Calculated properties

[r²SCAN] Al1 As1, complex formed by carbon replacing arsenic and oxygen replacing arsenic (C_As–O_As), charge 0, Cs symmetry (remark: further local modes may be missing): shortest C–Al bond length at the defect (64-site supercell, single k-point) = 1.957 angstrom, average distance between the defect O and its 3 neighbouring Al atoms in a supercell of 64 lattice sites sampled at a single k-point = 1.935 angstrom, net integrated spin magnetization = 0 μB